DFT results

rev-vdW-DF2 predicts that the (010) surface of HfPtSi (space group Pnma) (5.9 Å film) has a calculated band gap of 0.00 eV.
PBEsol predicts that a (100) slab of YNbO4 (yttrium orthoniobate) (space group P21, monoclinic) (15.3 Å thick film) has a calculated band gap of 2.60 eV. Experiment gives bulk YNbO4 (C2/c) an optical gap of 4.3 eV (luminescence excitation spectrum).
PBE gives HfNbS4 (space group P2/m, monoclinic) a calculated band gap of 0.00 eV.
PBEsol+D3(BJ) gives a (0001) slab of In2S3 (diindium trisulfide) (space group R-3c, rhombohedral) (8.9 Å thick film) a calculated band gap of 1.68 eV. Measurements on bulk In2S3 (β, I41/amd) find a band gap of 2.1 eV (indirect).
PBEsol gives Fe6CoNiB8 (space group C2, monoclinic) a calculated band gap of 0.00 eV.
LDA predicts that Ga4Al4N2As5P (space group Cm, monoclinic) has a calculated band gap of 0.34 eV.
PBE predicts that a (11-20) film of GeTe (about 13 Å thick, with Sn for the outermost Ge) has a calculated band gap of 0.19 eV.
PBE+U gives Li4Mn3FeAs4O16 (space group Pm, monoclinic) (remark: not the ground state) a calculated band gap of 1.27 eV.
HSE06 predicts that a (110) slab of orthorhombic ytterbium(II) hydride (5.9 Å thick film) (remark: 4f levels left out) has a calculated band gap of 3.72 eV.
PBE predicts that a (11-20) slab of Ga2Al2As3Sb (space group R3m, rhombohedral) (6.2 Å thick film) has a calculated band gap of 0.27 eV.
HSEsol predicts that Na2TiWO6 (space group R3, rhombohedral) has a calculated band gap of 3.44 eV.
r2SCAN gives Ti2MoReS8 (space group Pmm2, orthorhombic) a calculated band gap of 0.00 eV.